First-principles data

We ran r²SCAN on cadmium telluride (space group F$\bar{4}$3m) (shear plane (001), shear direction [100], remaining stresses zero) (remark: not checked against measurements) and found that its critical engineering shear strain at the stress peak is 26.9 %.
We ran RPBE on vanadium trialuminide (space group I4/mmm) (D0₂₂, (001)[010] shear, other stress components relaxed) (remark: not checked against measurements; in r2SCAN an instability sets in before the peak) and found that its critical engineering shear strain at the stress peak is 26.4 %.
We ran GGA-PBEsol on tantalum carbide (space group Fm$\bar{3}$m) (shear plane (111), shear direction [11$\bar{2}$], remaining stresses zero) (remark: not checked against measurements; in r2SCAN an instability sets in before the peak) and found that its critical engineering shear strain at the stress peak is 49 %.